First-principles data

r2SCAN+rVV10 predicts that BiGaTe [Pm] has a B/G of 1.93, a vl of 2.41 km/s, a shear wave velocity of 1.34 km/s, a vm of 1.49 km/s, a Debye temperature (ΘD) of 136 K and a minimum lattice thermal conductivity of 0.27 W/mK.
r2SCAN+rVV10 predicts that C2H8Co3O10S2 [P21/c] has a B/G of 1.75, a vl of 5.07 km/s, a shear wave velocity of 2.89 km/s, a vm of 3.21 km/s, a Debye temperature (ΘD) of 457 K and a minimum lattice thermal conductivity of 1.4 W/mK.